Within PET-OMAD-S+D3(BJ) (machine-learned potential), rhombohedral CdBe₃SSe₃ [No. 160] is found to have a C44 of 30.81 GPa, a VRH Poisson's ratio of 0.305, a polycrystalline longitudinal sound velocity of 5.118 km/s, an aggregate shear-wave velocity V_S of 2.710 km/s and a Θ_D (elastic) of 343.1 K.
tetragonal Ba₂AlNbO₆ [No. 123] was studied in MACE-MPA-0 (machine-learned potential), where its C44 equals 107.4 GPa, its VRH Poisson's ratio equals 0.236, its polycrystalline longitudinal sound velocity equals 6.628 km/s, its aggregate shear-wave velocity V_S equals 3.895 km/s and its Θ_D (elastic) equals 540.9 K.
tetragonal ZrSi₅N₈ [No. 82] was studied in PET-OMat-S (machine-learned potential), where its C44 equals 129.2 GPa, its VRH Poisson's ratio equals 0.339, its polycrystalline longitudinal sound velocity equals 9.218 km/s, its aggregate shear-wave velocity V_S equals 4.545 km/s and its Θ_D (elastic) equals 688.5 K.
Within PET-OMAD-S (machine-learned potential), trigonal GeSn₂SSe₂ [No. 156] is found to have a C44 of 29.62 GPa, a VRH Poisson's ratio of 0.301, a polycrystalline longitudinal sound velocity of 3.469 km/s, an aggregate shear-wave velocity V_S of 1.851 km/s and a Θ_D (elastic) of 213.7 K.